Crystal & Space group & Case & Theory & Enthalpy of formation [eV atom⁻¹] & experiment \\
\hline
C1 Fe3 V3 & Fd$\bar{3}$m, #227 & - & DFT (r2SCAN) & -0.21 & - \\
Nd1 Sb1 & P4/mmm, #123 & spin-unpolarized & DFT (r2SCAN) & -1.10 & Nd1 Sb1 (NaCl type, Fm-3m): formation enthalpy -58.8 kcal/mol \\
Mg1 Sc2 Th1 & P4/mmm, #123 & - & DFT (r2SCAN) & -0.02 & - \\
Al2 S5 Zn2 & C2, #5 & - & DFT (r2SCAN) & -1.13 & - \\